Calculated properties

- polar orthorhombic (Pca21) Hf0.5Zr0.5O2 with uncompensated vacancies on 3.12% of the O sites, (001) film at +2% biaxial strain, one quasi-random Hf16Zr16O62 cell, single domain, axis 1 the long one and 3 along the polarization as counted from fluorite: LDA (remark: not checked against measurements) 33 component of the piezoelectric stress tensor e -2.52 C/m2, 31 component of the piezoelectric stress tensor e -1.87 C/m2, 32 component of the piezoelectric stress tensor e -1.66 C/m2, 15 component of the piezoelectric stress tensor e -0.37 C/m2, 24 component of the piezoelectric stress tensor e 0.58 C/m2
- an O vacancy with added N near the interface of amorphous HfO2 on amorphous In2O3, 1.3 Å into the amorphous In2O3 from interface 1: r2SCAN (remark: one site in one model; one charge is only metastable; the glass itself may hold the carrier; includes a wider rearrangement of the stack; the same calculation in HSE06 missed its lab check) trap energy ET − EV for the +2/+1 transition, with respect to the a-In2O3 valence band 1.23 eV, trap energy ET − EV for the +1/0 transition, with respect to the a-In2O3 valence band 1.76 eV